Calculated properties

HSE12 gives NiAs-type AuSn (-1% [0001] uniaxial strain) an electronic DOS in a window of about ±0.2 eV centered on the Fermi energy of 0.295 states/eV per atom, a Fermi-surface average of v_F of 12.15 10⁵ m/s, an elastic strain energy of 0.966 meV atom⁻¹ and a stress along the uniaxial loading direction (positive for tension) of -1.381 GPa.